{"compound": "Li2Hg", "space_group": "P6222", "system": "(0001) surface", "method": "DFT-r2SCAN", "surface energy [J/m2]": 0.6}